vdW-DF-C09 run on LaZn3 (Pmmn) finished: DOS within ~0.2 eV of EF = 0.713 states/eV per atom
HSE06 run on Sn3NiCo2 (C2/m), on the lattice of Co2NiAl3 finished: DOS within ~0.2 eV of EF = 0.327 states/eV per atom
LDA run on CoNiCd2 (P4/mmm) finished: DOS within ~0.2 eV of EF = 1.253 states/eV per atom, mean Fermi velocity ⟨vF⟩ = 2.263 10⁵ m/s, spin polarization ratio near the Fermi energy = -69.06 %, maximum site-projected spin moment = 1.182 μ_B
PBEsol run on palladium trifluoride (PdF3) (R-3c), +3.6% shear strain between [1-100] and [11-20] finished: DOS within ~0.2 eV of EF = 0.699 states/eV per atom, elastic strain energy = 0.830 meV/atom, shear stress = 0.567 GPa
WC run on Al4InN2As3 (I-4m2), on the lattice of GaAl4N2As3 finished: DOS within ~0.2 eV of EF = 0.119 states/eV per atom
HISS run on Rh3Ir (I4/mmm) finished: DOS within ~0.2 eV of EF = 0.737 states/eV per atom, mean Fermi velocity ⟨vF⟩ = 6.879 10⁵ m/s
HSE06 run on Al2NiRu2Ti (Cmmm) finished: DOS within ~0.2 eV of EF = 0.160 states/eV per atom
LDA run on nickel monosilicide (NiSi) (Pmmn), +1.5% shear strain between [010] and [100] finished: DOS within ~0.2 eV of EF = 0.270 states/eV per atom, mean Fermi velocity ⟨vF⟩ = 5.938 10⁵ m/s, elastic strain energy = 1.042 meV/atom, shear stress = 2.006 GPa
BEEF-vdW run on Ta3HfCN3 (Pm-3m) finished: DOS within ~0.2 eV of EF = 0.411 states/eV per atom
OFR2 run on Ag2Cu3Ni (P-3m1), -1% uniaxial strain along [0001] finished: DOS within ~0.2 eV of EF = 0.465 states/eV per atom, elastic strain energy = 0.697 meV/atom, uniaxial tensile stress (negative in compression) = -1.815 GPa
r2SCAN+SOC run on Ga2InSbAs4 (Pmm2) finished: DOS within ~0.2 eV of EF = 0.234 states/eV per atom
SCAN run on Sc3Te2Se (P-3m1), -4.5% uniaxial strain along [0001] finished: DOS within ~0.2 eV of EF = 0.684 states/eV per atom
r2SCAN run on GaAl2MoSc2 (C2/m), +1.8% shear strain between [010] and [100] finished: DOS within ~0.2 eV of EF = 0.705 states/eV per atom, elastic strain energy = 1.532 meV/atom, shear stress = 1.536 GPa
r2SCAN run on tetranickel nitride (Ni4N) (Pm-3m) finished: DOS within ~0.2 eV of EF = 1.371 states/eV per atom, spin polarization ratio near the Fermi energy = -66.17 %, maximum site-projected spin moment = 0.789 μ_B
HSE06 run on Ti5TaC3 (R3) finished: DOS within ~0.2 eV of EF = 0.656 states/eV per atom
r2SCAN+SOC run on Ca2RhGaN (P4/mmm) finished: DOS within ~0.2 eV of EF = 0.506 states/eV per atom
WC run on Sc3MgN (Pm-3m) finished: DOS within ~0.2 eV of EF = 1.159 states/eV per atom
HSE03 run on CuAg3 (P4/mmm) finished: DOS within ~0.2 eV of EF = 0.234 states/eV per atom
LDA run on ZnAgCu2 (Pm) finished: DOS within ~0.2 eV of EF = 0.256 states/eV per atom
r2SCAN run on Zn4YAl (P6/mmm) finished: DOS within ~0.2 eV of EF = 0.277 states/eV per atom, Drude plasma energy ħω_p averaged over directions = 5.222 eV, Drude ħω_p (ab-plane component) = 5.168 eV, unscreened plasma frequency along c = 5.330 eV, direction-averaged resistivity scaling figure of merit (ρ0λ) = 15.34 10⁻¹⁶ Ω m², ρλ perpendicular to the c-axis = 15.95 10⁻¹⁶ Ω m²
PBEsol run on MoNb (Cmm2) finished: DOS within ~0.2 eV of EF = 0.646 states/eV per atom, Voigt–Reuss–Hill shear modulus = 80.58 GPa, Hill Young's modulus EH = 216.3 GPa, Drude plasma energy ħω_p averaged over directions = 7.371 eV, direction-averaged resistivity scaling figure of merit (ρ0λ) = 7.232 10⁻¹⁶ Ω m², Poisson's ratio (Voigt–Reuss–Hill average) = 0.342
AM05 run on Ti2Ni (I4/mmm), on the lattice of Ti2Au finished: DOS within ~0.2 eV of EF = 1.103 states/eV per atom, mean Fermi velocity ⟨vF⟩ = 2.491 10⁵ m/s
SCAN+rVV10 run on Ga3B2P3Sb2 (R3m), +1% biaxial strain in the (0001) plane, other dimensions held finished: DOS within ~0.2 eV of EF = 0.101 states/eV per atom
r2SCAN run on hcp Ru (P63/mmc), +3% uniaxial strain along [11-20], other dimensions held finished: DOS within ~0.2 eV of EF = 0.806 states/eV per atom, mean Fermi velocity ⟨vF⟩ = 6.505 10⁵ m/s, elastic strain energy = 21.07 meV/atom, uniaxial tensile stress (negative in compression) = 15.91 GPa